First-principles data

Calculations on BeCd2Hg2Se5 (I-4m2) with hybrid DFT (HSE06) yield a calculated bandgap of 0.90 eV.